clean (100)-oriented TiN surface, RuO4 adsorbed on a full inhibitor layer of benzaldehyde (bound by benzaldehyde → benzaldehyde*; 2.2 per nm²), 1.78 nm² periodic slab model by r²SCAN+rVV10 (remark: not checked against measurements) → molecular E_ads, negative for exothermic adsorption -6.34 eV
amorphous HfO2 with 6.7 F per nm², tetrakis(dimethylamido)hafnium adsorbed, 1.19 nm² cell by r²SCAN+rVV10 (remark: not checked against measurements; one patch of a glass that a learned potential made; the slab has a lower form) → molecular E_ads, negative for exothermic adsorption -2.92 eV
pristine W(110), MoCl5 adsorbed on a full inhibitor layer of (dimethylamino)dimethyl(3,3,3-trifluoropropyl)silane (bound by SiMe2(C2H4CF3)(NMe2) → SiC6H13NF3* + CH3*; 1.3 per nm²), less one molecule per cell,, 1.48 nm² periodic slab model by r²SCAN+rVV10 (remark: not checked against measurements) → molecular E_ads, negative for exothermic adsorption -6.41 eV
a-SiO2 (4.1 OH/nm²), tricarbonyl(trimethylenemethane)ruthenium adsorbed on a full inhibitor layer of (dimethylamino)dimethyl(octyl)silane (bound by SiMe2(nOct)(NMe2) + H* → SiC10H23* + C2H7N; 2.8 per nm²), less one molecule per cell,, 1.45 nm² periodic slab model by ωB97M-V//r²SCAN+rVV10 (remark: not checked against measurements; one patch of a glass that a learned potential made; the reference layer relaxed to a lower form; the slab has a lower form) → molecular E_ads, negative for exothermic adsorption -0.78 eV
pristine Ru(0001), triisobutylaluminium adsorbed on a full inhibitor layer of aniline (bound by aniline → C6H6N* + ½ H2; 1.9 per nm²), less one molecule per cell,, 1.57 nm² periodic slab model by optB88-vdW//r²SCAN+rVV10 (remark: not checked against measurements) → molecular E_ads, negative for exothermic adsorption -2.07 eV
Si0.5Ge0.5(100) terminated with OH on the Si atom and H on the Ge atom of every dimer, on alternate sides of the row, MoCl5 adsorbed on a full inhibitor layer of (dimethylamino)trimethylsilane (bound by SiMe3(NMe2) + H* → SiC3H9* + C2H7N; 3.3 per nm²), 1.22 nm² periodic slab model by rev-vdW-DF2//r²SCAN+rVV10 (remark: not checked against measurements; one random arrangement of the alloy) → molecular E_ads, negative for exothermic adsorption -0.68 eV
pristine Cu(110), MoO2Cl2 adsorbed on a full inhibitor layer of aniline (bound by aniline → C6H6N* + ½ H2; 3.7 per nm²), 1.08 nm² periodic slab model by optB88-vdW//r²SCAN+rVV10 (remark: not checked against measurements; it binds more strongly between the inhibitors) → molecular E_ads, negative for exothermic adsorption -0.79 eV
β-Si3N4(0001) with 6.0 OH and 6.0 NH per nm², carrying the product of O-H* + Ru(dmpd)2 → O-Ru(dmpd)* + Hdmpd, H2 adsorbed, 1.50 nm² cell by ωB97M-V//r²SCAN+rVV10 (remark: not checked against measurements; the precursor's own reaction is doubtful; the slab has a lower form) → molecular E_ads, negative for exothermic adsorption -0.26 eV
disordered RuO2 layer on Ru(0001), with 3.8 OH per nm² (a model of ruthenium's native oxide), carrying the product of O-H* + MoF6 → O-MoF5* + HF, H2 adsorbed, 1.57 nm² periodic slab model by r²SCAN+rVV10 (remark: not checked against measurements; one patch of a glass that a learned potential made; the precursor's own reaction is doubtful) → molecular E_ads, negative for exothermic adsorption -0.16 eV